DFT results

Task: estimate the PET-OMat-S (machine-learned potential) result for a (10-10) slab of As1 Cr1 Pd1 (space group P-62m, hexagonal) (5.6-Å-thick slab).
Answer: surface formation energy 0.92 J m-2

Q: What does LDA give for a (11-20) slab of N2 Te1 Zr2 (space group P63/mmc, hexagonal) (3.7-Å-thick slab) (remark: doubtful: it includes the strain energy of another functional's geometry)?
A: The surface formation energy is 1.35 J m-2.

Q: What does r²SCAN give for a (110) slab of C1b MnRhSb (4.2-Å-thick slab)?
A: The surface formation energy is 1.19 J m-2.

Task: estimate the r²SCAN result for a (101) slab of Au4 In1 Sc5 (space group P4/mmm, tetragonal) (9.9-Å-thick slab).
Answer: surface formation energy 1.47 J m-2

Task: estimate the r2SCAN+SOC result for a (11-20) slab of Cu2 La1 Sb2 Sr1 (space group P-3m1, trigonal) (6.6-Å-thick slab) (remark: doubtful: it includes the strain energy of another functional's geometry).
Answer: surface formation energy 0.98 J m-2

Task: estimate the HSE06 result for the (11-20) surface of MnFe4Co (space group P3m1) (3.6 Å film) (remark: doubtful: it includes the strain energy of another functional's geometry).
Answer: surface formation energy 3.45 J m-2

Q: What does PBEsol give for the (001) surface of LaZrCu (space group Cmcm) (9.9 Å film)?
A: The surface formation energy is 1.27 J m-2.

Task: estimate the MS1 result for the (0001) surface of Sc4HfAl2 (space group R-3m) (7.3 Å film) (remark: doubtful: it includes the strain energy of another functional's geometry).
Answer: surface formation energy 1.21 J m-2